Simulation summary

compound	system	functional	Cl–H bond length in the adsorbate [angstrom]
HCl on PtSi(011) (axes b < a < c), Si termination, precovered with 6.3 Cl per nm²	1.58 nm² of surface per periodic cell	rev-vdW-DF2	1.30